compound & method & median ħω of optical transitions [eV] \\
\hline
shcherbinaite (V$_{2}$O$_{5}$) & MVS & 6.178 \\